Fluorine on the selenium site (FSe) in Cl2Hg3Se2 (space group I213) was studied in HSE06, where its (-/+) CTL above the VBM equals 2.14 eV and its (-/+) CTL below the CBM equals 0.75 eV.
Within HSE06, a native oxygen interstitial (O_{i}) in NaO4RhZr (space group Imma) is found to have a (-/0) CTL above the VBM of 1.72 eV, a (-/0) CTL below the CBM of 1.36 eV, a (2-/-) CTL above the VBM of 2.27 eV and a (2-/-) CTL below the CBM of 0.81 eV.
Within DD-RSH-CAM, magnesium on the copper site (MgCu) in CuKSe3Zr (space group Cmcm) is found to have a (0/+) CTL above the VBM of 1.26 eV and a (0/+) CTL below the CBM of 0.00 eV.
Within r²SCAN, Cl on O's site next to Sc on Zr's site in monoclinic ZrO2 (space group P21/c) is found to have a (0/2+) CTL above the VBM of 0.15 eV and a (-/0) CTL above the VBM of 4.18 eV.
A vacancy on the cadmium sublattice (VCd) in ordered Mg0.5Cd0.5Te (space group R3m) was studied in HSE06 (remark: further charges may be stable), where its (0/2+) CTL above the VBM equals 0.43 eV, its (0/2+) CTL below the CBM equals 1.79 eV, its (-/0) CTL above the VBM equals 0.75 eV, its (-/0) CTL below the CBM equals 1.47 eV, its (2-/-) CTL above the VBM equals 0.81 eV and its (2-/-) CTL below the CBM equals 1.41 eV.
A vacancy on the mercury sublattice (VHg) in Cd2HgS2Se (space group Cmc21) was studied in HSE06, where its (0/2+) CTL above the VBM equals 0.70 eV, its (0/2+) CTL below the CBM equals 0.70 eV, its (2-/0) CTL above the VBM equals 0.74 eV and its (2-/0) CTL below the CBM equals 0.65 eV.
Within r²SCAN with HSE06 band edges, gallium on the germanium site (GaGe) in rutile GeO2 (remark: further charges may be stable) is found to have a (-/0) CTL above the VBM of 0.67 eV and a (-/0) CTL below the CBM of 3.07 eV.
Carbon on the oxygen site (CO) in B2Cd2O5 (space group P-1) (on the 2i (0.27, 0.7, 0.06) site) was studied in HSE06, where its (+/2+) CTL above the VBM equals 1.13 eV, its (+/2+) CTL below the CBM equals 3.23 eV, its (0/+) CTL above the VBM equals 2.02 eV, its (0/+) CTL below the CBM equals 2.34 eV, its (-/0) CTL above the VBM equals 2.66 eV and its (-/0) CTL below the CBM equals 1.70 eV.
Within HSE06, a vacancy on the selenium sublattice (VSe) in FLaSe (space group P63/mmc) (remark: further charges may be stable) is found to have a (+/2+) CTL above the VBM of 2.53 eV and a (+/2+) CTL below the CBM of 0.10 eV.
Sm on Ca's site in Ca3WO6 (space group R-3) was studied in r²SCAN with HSE06 band edges (remark: further charges may be stable; 4f levels left out), where its (0/+) CTL above the VBM equals 3.76 eV and its (0/+) CTL below the CBM equals 1.11 eV.
Within HSE06, interstitial H in Cu2GaAlTe4 (space group I-4) is found to have a (-/+) CTL above the VBM of 0.57 eV and a (-/+) CTL below the CBM of 1.02 eV.
Within DD-RSH-CAM, tungsten on the niobium site (WNb) in monoclinic NbO4Y is found to have a (0/+) CTL above the VBM of 4.31 eV, a (0/+) CTL below the CBM of 2.08 eV, a (-/0) CTL above the VBM of 5.16 eV and a (-/0) CTL below the CBM of 1.23 eV.